Calculated properties

We ran ωB97X-D3(BJ) on gaseous Mn(OAc)2⁻ (septet, anion of: bis(acetato)manganese) (remark: a ground state's spin is unsure) and found that its shortest center-to-ligand Mn-O distance is 2.188 angstrom, its max. central atom-ligand distance d(Mn-O) is 2.349 angstrom, its smallest oxygen–manganese–oxygen angle is 58 ° and its largest oxygen–manganese–oxygen bond angle is 132 °. We ran r2SCAN + Boltzmann transport on AlB2-type TaB2 (P6/mmm) (remark: this method missed its lab check) and found that its electrical resistivity due to phonon scattering at 673 K, current along a is 30.5 uOhm cm, its phonon-limited electrical resistivity along c at 673 K is 29.5 uOhm cm and its direction-averaged phonon-limited resistivity at 673 K is 30.1 uOhm cm. We ran DFT (r2SCAN) on polar orthorhombic (Pca21) ZrO2 with Lu on 6.25% of the cation sites and compensating vacancies on 1.56% of the O sites ((111) film at 0% biaxial strain, one quasi-random Zr30Lu2O63 cell, single domain, axis 1 the long one and 3 along the polarization as counted from fluorite) (remark: not checked against measurements) and found that its elastic tensor component C44 is 80 GPa, its elastic tensor component C55 is 74 GPa and its elastic tensor component C66 is 108 GPa. We ran LAK on r2SCAN geometries on an O atom (bonded to 2 In and 1 Ga at 1.84 to 2.11 Å) in In-Ga-Zn oxide (amorphous, 1:3:2 metal atomic ratio) (pristine structure from quench run 2) (remark: such values missed their lab check; a learned potential made the glass) and found that its oxygen-17 quadrupolar coupling C_Q is 4.81 MHz. When the reaction Si-O + NH3 → Si-NH2 + H-O of one molecule with one Si-O bond in organosilicate glass (SiCOH) with one methyl group to each Si (modelled as Si22C22O33H66) (at one 1.63 Å bond picked as typical, with the attacked Si bonded to 3 O and 1 C, and the leaving O to 2 Si at an angle of 133° to the bond) is calculated with transition-state theory on r2SCAN+rVV10 (remark: not checked against measurements; the glass is a bond-switching model; no tunnelling or back reaction), the log10 of the pre-exponential factor in s⁻¹ at 900 °C, including the zero-point contribution is 11.2. When the Mo(110)/w-Al0.67Sc0.33N(0001)/Mo(110) capacitor in short circuit (8 cation planes thick, ordered alloy with zigzag chains of the rarer cation, bcc Mo strained to fit the film, abrupt single-domain model, with 1 N added for each outermost cation at its top interface, at the top electrode) is calculated with TASK on r2SCAN+rVV10 geometries (remark: the same calculation in r2SCAN+rVV10 missed its lab check; an electrode reconstructed; includes any change in the interface's bonding), the Φ_n(P away from electrode) − Φ_n(P toward electrode) is 0.10 eV. We ran DD-RSH-CAM on a P_Y center in YAG (Y3Al5O12) (remark: the host's gap may be too wide) and found that its trap level E_t − E_v (2+/0) is 4.23 eV and its trap depth E_c − E_t (2+/0) is 3.86 eV. When an O atom (bonded to 2 Ga and 1 Zn; 3.82 Å from the defect) at an O vacancy (charge 0; the missing O was bonded to 4 Zn; nearest metals Zn at 1.5 Å, Zn at 1.6 Å, Zn at 2.3 Å, Zn at 2.4 Å and Zn at 3.6 Å) in a-GaZnO (Ga:Zn = 1:5) is calculated with DFT (r2SCAN) (remark: such values missed their lab check; a learned potential made the glass), the oxygen-17 quadrupolar coupling C_Q is 5.27 MHz and the electric-field-gradient (EFG) asymmetry η is 0.78.